Computed values

Crystal	Case	Method	Remark	Result
the Ir-rich antiphase boundary on (1 0 0) with displacement vector 1/2[1 -1 1] in CsCl-type IrAl	-	PBEsol + Landauer transport	the same calculation in r2SCAN missed its lab check on pure metals' clean boundaries	specific resistance 11.8 fΩ m²; average reflection probability R 80.2 %; Landauer conductance per unit area 0.06804 ×10¹⁵ S/m²
fcc Cu(111) / Al3W-terminated P6322 Al5W(10-10) junction	layers listed bottom to top, 8:1 commensurate supercell, up to 1.9% strain, close-packed directions misaligned by 8° between successive crystals	PBEsol + Landauer transport	the same calculation in r2SCAN missed its lab check on sharp joins of pure metals; an idealized interface	specific resistance 3.00 fΩ m²; average reflection probability R for electrons incident from the lower Cu side 82.2 %; R̄ for electrons incident from the upper Al5W 37.2 %; Landauer conductance per unit area 0.1988 ×10¹⁵ S/m²
the MnP-type NiSi(010) / one sheet of graphene / MnP-type NiSi(010) junction	listed from the bottom up, matched at 3:16:3 surface cells, strained by up to 1.9%, each crystal's close-packed rows turned from the last one's by 10° then 10°, taking the sheet's zigzag rows	r2SCAN + Landauer transport	this method missed its lab check on sharp joins of pure metals; an idealized interface; may not be converged; a lower structure may exist	specific resistance 4.69 fΩ m²; average reflection probability R 72.5 %; Landauer conductance per unit area 0.1545 ×10¹⁵ S/m²
Σ59 (7-13)[11-2] symmetric tilt grain boundary in fcc Al	-	PBEsol + Landauer transport	the same calculation in r2SCAN missed its lab check	specific resistance 0.315 fΩ m²; average reflection probability R 32.1 %; Landauer conductance per unit area 1.021 ×10¹⁵ S/m²
the CsCl-type RuAl(110) / 4 atomic planes of hcp Ti(0001) / CsCl-type RuAl(110) junction	listed from the bottom up, matched at 6:10:6 surface cells, strained by up to 1.1%, each crystal's close-packed rows turned from the last one's by 19° then 19°	r2SCAN + Landauer transport	this method missed its lab check on sharp joins of pure metals; an idealized interface	specific resistance 3.71 fΩ m²; average reflection probability R 83.5 %; Landauer conductance per unit area 0.2252 ×10¹⁵ S/m²
body-centred cubic Mo(110) / O / body-centred cubic Mo(110) stack with O at 44.5 × 10¹⁴ cm⁻²	bottom-up layer sequence, 0° between close-packed rows	LDA + Landauer transport	the same calculation in r2SCAN missed its lab check on sharp joins of pure metals; an idealized interface; its magnetic state is unsure; a lower structure may exist	specific resistance 6.26 fΩ m²; average reflection probability R 88.3 %; Landauer conductance per unit area 0.1411 ×10¹⁵ S/m²
fcc Cu(111) / 7 atomic planes of Ta-terminated WC-type TaN(0001) / fcc Cu(111) junction	films in order from the bottom, supercell of 4/3/4 surface cells, strained ≤ 0.4% to match, close-packed rows of each film at 30° then 30° to those of the film below, lower and upper leads as twin variants	LAK + Landauer transport	the same calculation in r2SCAN missed its lab check on sharp joins of pure metals; an idealized interface; tunneling, so only an order of magnitude	specific resistance 342 fΩ m²; average reflection probability R 99.7 %; Landauer conductance per unit area 0.002915 ×10¹⁵ S/m²
the bcc W(001) / 8.3 F atoms per nm² / bcc W(001) junction	listed from the bottom up, close-packed rows parallel	PBEsol+SOC + Landauer transport	the same calculation in r2SCAN missed its lab check on sharp joins of pure metals; an idealized interface	specific resistance 1.81 fΩ m²; average reflection probability R 59.7 %; Landauer conductance per unit area 0.3302 ×10¹⁵ S/m²
hcp Ru (33-67)[1-100] symmetric tilt boundary	-	LAK + Landauer transport	the same calculation in r2SCAN missed its lab check	specific resistance 0.559 fΩ m²; average reflection probability R 48.9 %; Landauer conductance per unit area 0.8752 ×10¹⁵ S/m²
hcp Re (22-41)[1-100] symmetric tilt boundary	-	r2SCAN + Landauer transport	this method missed its lab check; a lower structure may exist	specific resistance 0.947 fΩ m²; average reflection probability R 51.5 %; Landauer conductance per unit area 0.5444 ×10¹⁵ S/m²
fcc Cu(111) / Al3-terminated C15 Al2La(111) junction	layers listed bottom to top, 16:3 commensurate supercell, up to 0.8% strain, close-packed directions misaligned by 30° between successive crystals	PBEsol + Landauer transport	the same calculation in r2SCAN missed its lab check on sharp joins of pure metals; an idealized interface; a lower structure may exist	specific resistance 1.71 fΩ m²; average reflection probability R for electrons incident from the lower Cu side 72.2 %; R̄ for electrons incident from the upper Al2La 33.5 %; Landauer conductance per unit area 0.3092 ×10¹⁵ S/m²
asymmetric 52.2° grain boundary (3 -4 0)/(2 -11 10) (Σ75) in fcc Ag	-	PBEsol + Landauer transport	the same calculation in r2SCAN missed its lab check; a form of nearly equal energy has another resistance; a lower structure may exist; may depend on the cell's size; may not be converged	specific resistance 0.199 fΩ m²; average reflection probability R 15.2 %; Landauer conductance per unit area 0.7633 ×10¹⁵ S/m²
Σ9 (114)[1-10] symmetric tilt grain boundary in rock-salt ZrN	-	LDA + Landauer transport	the same calculation in r2SCAN missed its lab check on pure metals' clean boundaries; its magnetic state is unsure	specific resistance 2.47 fΩ m²; average reflection probability R 73.0 %; Landauer conductance per unit area 0.2954 ×10¹⁵ S/m²
fcc Cu(111) / bcc Mo(110) junction	most stable of 3 small trial structures, stack order bottom-up, domain matching of 10:8 surface cells, strains within 0.9%, 6° in-plane rotation between close-packed directions, random site exchange of ~50% of atoms between the two interfacial planes	r2SCAN + Landauer transport	this method missed its lab check on sharp joins of pure metals; the mixing is imposed, and needn't be stable	specific resistance 1.17 fΩ m²; average reflection probability R for electrons incident from the lower Cu side 56.1 %; average probability that an electron coming from the upper Mo is reflected 58.1 %; Landauer conductance per unit area 0.4871 ×10¹⁵ S/m²
the fcc Cu(111) / 7 atomic planes of bcc W(110) / fcc Cu(111) junction	listed from the bottom up, matched at 9:7:9 surface cells, strained by up to 1.7%, each crystal's close-packed rows turned from the last one's by 7° then 7°, the two leads twinned	LAK + Landauer transport	the same calculation in r2SCAN missed its lab check on sharp joins of pure metals; an idealized interface	specific resistance 5.19 fΩ m²; average reflection probability R 85.3 %; Landauer conductance per unit area 0.1643 ×10¹⁵ S/m²
the bcc Mo(110) / L12 Al3Lu(111) junction	listed from the bottom up, matched at 18:4 surface cells, strained by up to 2.3%, close-packed rows parallel	LAK + Landauer transport	the same calculation in r2SCAN missed its lab check on sharp joins of pure metals; an idealized interface	specific resistance 1.68 fΩ m²; average reflection probability R for electrons incident from the lower Mo side 71.3 %; R̄ for electrons incident from the upper Al3Lu 39.4 %; Landauer conductance per unit area 0.3289 ×10¹⁵ S/m²